Calculated properties

MoO2Cl2 adsorbed on hydroxylated hexagonal La2O3(0001), with 10.0 OH per nm² (1.20 nm² cell) was studied in transition-state theory on r2SCAN+rVV10 (remark: not checked against measurements; includes a surface proton's move; the slab has a lower form; the surface has many forms, and lower ones may exist), where its Arrhenius activation energy of molecular desorption at 250 °C equals 3.06 eV, its log10 of the pre-exponential for desorption of the adsorbed molecule without reaction, in s⁻¹, at 250 °C equals 18.9, its log10[k_des,mol (s⁻¹)] at 150 °C equals -17.6, its log10[k_des,mol (s⁻¹)] at 250 °C equals -10.6, its log10[k_des,mol (s⁻¹)] at 350 °C equals -5.9 and its log10[k_des,mol (s⁻¹)] at 450 °C equals -2.5.
Tris(cyclopentadienyl)lanthanum adsorbed on a full inhibitor layer of aniline (bound by aniline + OH* → C6H6N* + H2O; 4.2 per nm²) on amorphous HfO₂ film surface with an areal OH density of 6.7/nm² (surface cell area 1.19 nm²) was studied in transition-state theory on rev-vdW-DF2//r2SCAN+rVV10 (remark: not checked against measurements; one patch of a glass that a learned potential made; with estimated vibrations), where its Arrhenius activation energy of molecular desorption at 250 °C equals 0.65 eV, its log10[k_des,mol (s⁻¹)] at 150 °C equals 9.8, its log10[k_des,mol (s⁻¹)] at 250 °C equals 11.3 and its log10[k_des,mol (s⁻¹)] at 350 °C equals 12.3.
WF6 adsorbed on bare W(110) (1.13 nm² cell) was studied in transition-state theory on r2SCAN+rVV10 (remark: a lower, reacted state exists), where its Arrhenius activation energy of molecular desorption at 250 °C equals 2.09 eV, its log10 of the pre-exponential for desorption of the adsorbed molecule without reaction, in s⁻¹, at 250 °C equals 17.0, its log10[k_des,mol (s⁻¹)] at 150 °C equals -7.9, its log10[k_des,mol (s⁻¹)] at 250 °C equals -3.2, its log10[k_des,mol (s⁻¹)] at 350 °C equals 0.1 and its log10[k_des,mol (s⁻¹)] at 450 °C equals 2.4.
Within transition-state theory on ωB97M-V//r2SCAN+rVV10, Mo(CO)6 adsorbed on wurtzite-phase ZnO(0001) hydroxylated to a coverage of 5.6 bridge-bonded OH per nm² (surface cell area 1.08 nm²) (remark: not checked against measurements; the polar slab has an unscreened field) is found to have an Arrhenius activation energy of molecular desorption at 250 °C of 0.48 eV, a log10[k_des,mol (s⁻¹)] at 150 °C of 11.2, a log10[k_des,mol (s⁻¹)] at 250 °C of 12.3 and a log10[k_des,mol (s⁻¹)] at 350 °C of 13.0.